Calculated properties

sodium zinc orthosilicate (C2221, No. 20)
functional: DFT-PBEsol
remark: doubtful
hole effective mass mh* harmonically averaged over directions: 3.785 m_e

HfSn3O8 (P2/m, No. 10), (001)-plane biaxial strain: +1.2%
functional: DFT-PBE
hole effective mass mh* harmonically averaged over directions: 1.867 m_e
strain energy: 2.810 meV per atom
mean in-plane normal stress in the tension-positive convention: 2.962 GPa

ZrSi2O6 (C222), on the lattice of GeSi2O6
functional: GLLB-SC
hole effective mass mh* harmonically averaged over directions: 2.592 m_e

silicon carbide (P3m1, No. 156), +3% [0001] uniaxial strain
functional: DFT-PBE
hole effective mass mh* harmonically averaged over directions: 0.614 m_e
measured: unstrained SiC (4H, P63mc): hole mass = 1 m_e (300 K)

calcium zirconium oxide (Cm, No. 8)
functional: DFT-r2SCAN
remark: doubtful
hole effective mass mh* harmonically averaged over directions: 3.011 m_e

AsCuS2 (P3m1, No. 156)
functional: DFT-PBE
hole effective mass mh* harmonically averaged over directions: 0.371 m_e

ordered Hf0.5Ti0.5F4 (P2, No. 3)
functional: DFT-r2SCAN
remark: doubtful
hole effective mass mh* harmonically averaged over directions: 6.155 m_e

BaSnHf2O6 (Pmm2), +1.6% biaxial strain in the (001) plane, other dimensions held
functional: GLLB-SC
remark: doubtful
hole effective mass mh* harmonically averaged over directions: 2.316 m_e

LiBiO2 (I41/amd, No. 141)
functional: DFT-PBEsol
hole effective mass mh* harmonically averaged over directions: 0.143 m_e

ordered W0.5Mo0.5S1.25Se0.75, ultrathin sheet, uniaxial ΔL/L0 = +3.6% along the in-plane direction orthogonal to a shortest lattice vector
functional: optB88-vdW
hole effective mass mh* harmonically averaged over directions: 2.098 m_e
strain energy: 14.18 meV per atom
uniaxial membrane stress (negative in compression): 4.021 N/m

GePbC2 (P-6m2, No. 187)
functional: DFT (LDA)
remark: doubtful
hole effective mass mh* harmonically averaged over directions: 0.171 m_e

chromium niobate (Cmcm, No. 63)
functional: DFT-PBE
remark: not the ground state; doubtful
hole effective mass mh* harmonically averaged over directions: 2.330 m_e

La2NiSiO6 (P-1, No. 2)
functional: PW91
remark: doubtful
hole effective mass mh* harmonically averaged over directions: 3.457 m_e

h-boron nitride (P63/mmc, No. 194), +1.6% [11-20] uniaxial strain
functional: non-SCC DFTB+LJ (tight binding)
remark: doubtful
hole effective mass mh* harmonically averaged over directions: 0.976 m_e

Mo4SSe7 (Pm), +1.2% uniaxial strain along [100]
functional: rVV10
hole effective mass mh* harmonically averaged over directions: 0.869 m_e

Ca6Bi3Br2Cl (P31m, No. 157)
functional: LAK
remark: doubtful
hole effective mass mh* harmonically averaged over directions: 0.674 m_e

InAgTi2O6 (I-42m, No. 121)
functional: revTPSS
hole effective mass mh* harmonically averaged over directions: 2.121 m_e

LiBiSe2 (R-3m, No. 166)
functional: DFT-r2SCAN
hole effective mass mh* harmonically averaged over directions: 1.112 m_e
temperature of fusion (T_fus): 1069 K

Ga5AlP5As (Cm, No. 8), (001)-plane biaxial strain: -0.5%
functional: DFT (LDA)
hole effective mass mh* harmonically averaged over directions: 0.227 m_e
strain energy: 0.569 meV per atom
mean in-plane normal stress in the tension-positive convention: -0.811 GPa

CSi3O8 (C2/m, No. 12)
functional: WC
hole effective mass mh* harmonically averaged over directions: 1.563 m_e

Ga4PAs3 (R3m), -1.5% uniaxial strain along [0001]
functional: PW91
hole effective mass mh* harmonically averaged over directions: 0.098 m_e

ordered Sn0.5Si0.5C (R3m, No. 160)
functional: DFT-PBEsol
hole effective mass mh* harmonically averaged over directions: 0.402 m_e
Hill shear modulus: 117.1 GPa
VRH Young's modulus: 285.5 GPa
elastic stiffness constant C11: 342.2 GPa
elastic stiffness constant C12: 88.42 GPa

copper iodide (P3m1, No. 156), (0001)-plane biaxial strain: +2%
functional: PBE+D3(BJ)
hole effective mass mh* harmonically averaged over directions: 0.667 m_e
strain energy: 4.763 meV per atom
mean in-plane normal stress in the tension-positive convention: 1.456 GPa
measured: unstrained CuI (γ, F-43m): hole mass = 1.4 m_e

Li2SbNbO6 (R-3, No. 148), -1% [11-20] uniaxial strain
functional: DFT-PBEsol
remark: doubtful
hole effective mass mh* harmonically averaged over directions: 2.007 m_e

ordered CuGa0.5Al0.5O2 (P-3m1, No. 164)
functional: PBEsol+D3
remark: doubtful
hole effective mass mh* harmonically averaged over directions: 4.463 m_e

K5AgS3 (P-62m, No. 189), (0001)-plane biaxial strain: +1%
functional: DFT-PBE
remark: doubtful
hole effective mass mh* harmonically averaged over directions: 4.673 m_e

HgInGaTe4 (I-4), +2.25% biaxial strain in the (001) plane, other dimensions held
functional: DFT (LDA)
hole effective mass mh* harmonically averaged over directions: 0.140 m_e

K2BiCPO7 (P21/m, No. 11)
functional: optB88-vdW
hole effective mass mh* harmonically averaged over directions: 1.512 m_e

SrCaHf2O6 (P4/mmm), on the lattice of SrCaTi2O6
functional: DFT (LDA)
hole effective mass mh* harmonically averaged over directions: 0.539 m_e

ordered Sn0.2Si0.8C (Cm, No. 8), +1% [010] uniaxial strain, lateral dimensions fixed
functional: DFT-PBEsol
hole effective mass mh* harmonically averaged over directions: 0.637 m_e
strain energy: 1.492 meV per atom
tension-positive uniaxial stress: 4.240 GPa

Ba2TiSnO6 (Amm2, No. 38), +2.4% [001] uniaxial strain
functional: PBEsol+U
remark: doubtful
hole effective mass mh* harmonically averaged over directions: 1.110 m_e

HgBe3S2Se2 (Pmm2, No. 25), (010)-plane biaxial strain: -2%
functional: DFT-PBEsol
remark: doubtful
hole effective mass mh* harmonically averaged over directions: 0.435 m_e